Computed values

According to r2SCAN meta-GGA, rutile IrO2 has a plasma energy ħω_p of 3.9 eV, a root mean square electron velocity on the Fermi surface of 0.37 ×10⁶ m/s, a logarithmic moment ω_ln of the Eliashberg function of 48 meV, an Allen–Dynes root-mean-square phonon frequency ω_2 of 64 meV, a λ⟨(ħω)²⟩ of 690 meV² and a phonon energy at which the cumulative electron-phonon coupling λ(ω) reaches half its total of 70 meV.